Relaxed structures from a DFT study of the aqueous cleavage of the B-O bond of B(OH)2-OSi(OH)3 (a cluster model of borosilicate glass) by OH⁻; 4 further explicit waters

They can include metastable forms and fragments. Learned potentials proposed many of the starting structures.

The reactants' complex (1 B, 14 H, 11 O and 1 Si atoms, charge -1, singlet), relaxed in B3LYP-D4 in a continuum of water:
27
pbc="F F F"
O 0.522 -1.907 1.192
Si 0.766 -0.464 0.435
O 2.048 -0.667 -0.578
O -0.528 0.108 -0.306
O 1.298 0.524 1.65
B 0.959 1.137 2.824
O -0.295 1.555 3.165
O 1.943 1.388 3.761
O 2.291 1.17 -2.597
O -2.112 -1.601 -1.539
O -2.209 1.294 1.287
O -0.337 1.801 -2.304
O -0.903 -3.709 -0.306
H 2.822 1.941 -2.345
H 2.172 0.004 -1.295
H -1.4 -3.025 -0.826
H -0.999 1.449 2.472
H 2.807 1.054 3.479
H -0.89 1.449 -3.017
H -3.009 -1.448 -1.205
H 1.35 1.487 -2.579
H -1.605 0.846 0.611
H -2.41 2.165 0.916
H 0.05 -2.602 0.671
H -0.44 1.15 -1.542
H -0.358 -4.176 -0.957
H -1.535 -0.924 -1.068

The products' complex (1 B, 14 H, 11 O and 1 Si atoms, charge -1, singlet), relaxed in B3LYP-D4 in a continuum of water:
27
pbc="F F F"
O -1.616 -1.502 1.971
Si -0.497 -1.145 0.827
O 0.977 -0.801 1.556
O -0.328 -2.574 0.019
O -0.811 0.115 -0.095
B 2.322 1.308 -0.868
O 3.224 2.04 -1.616
O 1.064 1.815 -0.755
O 2.743 0.124 -0.302
O -0.651 -0.311 -2.72
O -2.605 1.891 0.644
O 1.453 -1.995 -2.059
O -2.885 0.653 3.049
H -2.06 -0.74 2.423
H 1.357 -1.48 2.134
H 0.328 -2.531 -0.716
H 4.109 1.649 -1.616
H 0.368 1.167 -0.422
H 2.128 -0.232 0.386
H -1.417 -0.827 -3.01
H -0.798 -0.148 -1.743
H -1.908 1.235 0.331
H -2.158 2.75 0.659
H 0.762 -1.397 -2.435
H 2.067 -1.39 -1.603
H -2.816 1.222 2.239
H -2.355 1.104 3.723

An intermediate (1 B, 14 H, 11 O and 1 Si atoms, charge -1, singlet), relaxed in B3LYP-D4 in a continuum of water:
27
pbc="F F F"
O 0.792 -0.408 -2.771
Si -0.412 -0.003 -1.727
O -1.78 -0.531 -2.459
O -0.498 1.635 -1.583
O -0.139 -0.707 -0.307
B -0.622 -0.755 1.068
O -1.25 0.533 1.425
O -1.656 -1.804 1.262
O 3.176 0.294 -1.626
O 0.584 -1.051 1.887
O 2.554 0.56 1.037
O -3.544 -1.49 -0.633
O 0.509 2.484 0.811
H 1.693 -0.161 -2.443
H -2.493 -0.851 -1.846
H -0.082 2.027 -0.774
H 3.452 1.18 -1.906
H -1.269 -2.684 1.152
H -1.66 0.49 2.3
H 2.979 0.383 -0.66
H 0.382 -1.032 2.833
H 3.284 0.567 1.674
H 1.872 -0.074 1.404
H -4.169 -0.822 -0.312
H -2.893 -1.618 0.113
H 1.349 1.985 0.901
H -0.161 1.85 1.178
